Computed values

Formula  Space group  System  Theory  Result  measured
anti-CdI2-type OTi₂  -  +1% uniaxial strain along [1-100]  SevenNet-l3i5 (machine-learned potential)  lowest optical phonon at the zone centre (negative if imaginary) 183.6 cm⁻¹  -
MgPtCuGa  F-43m  -  BLYP  lowest optical phonon at the zone centre (negative if imaginary) 81.01 cm⁻¹  -
ordered NbSe₁.₅Te₀.₅  P-6m2, No. 187  -  HSE06+D3(BJ)  lowest optical phonon at the zone centre (negative if imaginary) 16.21 cm⁻¹  -
AlN  R3m, No. 160  -  DFT (PBEsol)  lowest optical phonon at the zone centre (negative if imaginary) 136.2 cm⁻¹; mean lattice thermal conductivity at 300 K 203.3 W/(m K); lattice thermal conductivity across the c axis at 300 K 225.8 W/(m K); lattice thermal conductivity along the c axis at 300 K 158.4 W/(m K); mean lattice thermal conductivity at 300 K with a single isotope of each element 203.6 W/(m K)  AlN (2H, P63mc): thermal conductivity 2.85 W/(cm K); AlN (P63mc): thermal conductivity 2.5 W/(cm K) (single crystal, 300 K, grown by sublimation); AlN (wurtzite, P63mc): thermal conductivity 2.85 W/(cm K) (300 K, highest measured value)
As₂STe₂  R-3m, No. 166  -  BEEF-vdW  lowest optical phonon at the zone centre (negative if imaginary) 36.13 cm⁻¹  -
1T-SiTe₂  -  +2% uniaxial strain along [11-20]  rVV10  lowest optical phonon at the zone centre (negative if imaginary) 75.98 cm⁻¹  -
ordered InSb₀.₂₅P₀.₇₅  Cm, No. 8  -  DFT (PBEsol)  lowest optical phonon at the zone centre (negative if imaginary) 33.16 cm⁻¹  -
CCrTa  P3m1, No. 156  +1.5% biaxial strain in the (11-20) plane  HSE06 hybrid DFT  lowest optical phonon at the zone centre (negative if imaginary) 177.9 cm⁻¹  -
RbInAsH  P3m1  -  PET-OMat-S (machine-learned potential)  lowest optical phonon at the zone centre (negative if imaginary) 64.23 cm⁻¹  -
ordered ZnZr₀.₅Ti₀.₅O₃  R3, No. 146  -  rigid-ion Morse (force field)  lowest optical phonon at the zone centre (negative if imaginary) 126.2 cm⁻¹  -
Ag2ZnSnS2Te2  Fmm2  -  DFT-LDA  lowest optical phonon at the zone centre (negative if imaginary) 31.03 cm⁻¹  -
ordered Zr₀.₅Ti₀.₅PtSi  P-4m2, No. 115  -4.5% biaxial strain in the (001) plane  r2SCAN meta-GGA  lowest optical phonon at the zone centre (negative if imaginary) 104.2 cm⁻¹  -